{"formula": "Mg-Zr compound Mg3Zr2", "sg": "R-3m, #166", "case": "titanium replacing zirconium (Ti_Zr), 1 in 14", "xc": "DFT (PBEsol)", "mean density of states in a window of roughly ±0.4 eV centred on E_F [states/eV per atom]": 0.804}
{"formula": "tetragonal lead titanate", "sg": "P4mm, #99", "case": "phosphorus replacing lead (P_Pb), 1 in 8", "xc": "DFT (r2SCAN)", "unit cell dimension a [Å]": 3.876, "lattice constant c [Å]": 4.293, "doped-site bond distance d_avg, averaged over the 8 nearest neighbours [Å]": 2.415, "relative change in volume per atom [%]": -2.619}